DFT results

Compound & System & Method & Remark & Thermochemical threshold energy at 0 K [eV] \\
\hline
dissociative electron ionisation of an isolated CH3CHFCH3 molecule giving neutral CH3CFCH3, H⁺ and 2 outgoing electrons & parent molecule: 2-fluoropropane & r²SCAN-D4//ωB97X-D3(BJ) & - & 17.47 \\
gas-phase dissociative ionization e⁻ + Te(iPr)Cl → Te(iPr)⁺ + Cl + 2 e⁻ & - & B2GP-PLYP-D3(BJ)//ωB97X-D3(BJ) & not checked against measurements & 10.66 \\
gas-phase dissociative electron attachment e⁻ + MeNH2 → CH3 + NH2⁻ & parent molecule: methylamine & ωB97M-V//ωB97X-D3(BJ) & not checked against measurements & 2.91 \\
the gas-phase dissociative ionization e⁻ + Ta(NtBu)(NEt2)3 → Ta(NEt2)3 + NtBu⁺ (rearranged) + 2 e⁻ & - & ωB97M-V//ωB97X-D3(BJ) & not checked against measurements & 12.22 \\
Br⁻ + HfCl⁺ ion-pair channel of gas-phase HfClBr under electron impact & - & B2GP-PLYP-D3(BJ)//ωB97X-D3(BJ) & not checked against measurements & 8.34 \\
OH⁻ + SiF fragmentation channel in DEA to gaseous SiF(OH) & - & CCSD(T)//ωB97X-D3(BJ) & not checked against measurements & 3.73 \\
the gas-phase dissociative ionization e⁻ + MnI(CO)3 → Mn(CO)3⁺ + I + 2 e⁻ & - & B2GP-PLYP-D3(BJ)//ωB97X-D3(BJ) & not checked against measurements; a ground state's spin is unsure & 10.21 \\
the gas-phase dissociative ionization e⁻ + B(NH2)2 → B(NH2) + NH2⁺ + 2 e⁻ & - & ωB97M-V//ωB97X-D3(BJ) & not checked against measurements & 14.92 \\